DFT results

Formula, Case, Functional, Remark, "Fermi contact coupling of 75As at the atom carrying the most spin, charge state 0 [MHz]"
a Ga vacancy near the interface of Al2O3 on Ga-terminated GaAs(001), "0.1 Å into the GaAs from interface 1, the upper cation-terminated (001) face of GaAs against Al2O3, at a site bonded to 2 As + 3 O", DFT-HSE06, one site in one model; this method missed its lab check, 285.0